DFT results

HSE06 on r2SCAN geometries run on amorphous InGaZnO4 of low density (5.53 g/cm³), O atom (bonded to 1 In, 1 Ga and 1 Zn at 1.83 to 2.06 Å), defect-free, quenched sample 3 (remark: such values missed their lab check; a learned potential made the glass) finished: ¹⁷O quadrupolar coupling constant C_Q = 5.69 MHz